DFT results

GeN2OSi [P2_1], (001) facet, t_film = 9.6 Å
functional: WC
remark: doubtful: it includes the strain energy of another functional's geometry
surface energy σ: 1.57 J m-2

Mn2Sb [P4/nmm], (100) facet, t_film = 7.7 Å
functional: GGA-PBEsol
remark: not the ground state
surface energy σ: 1.40 J m-2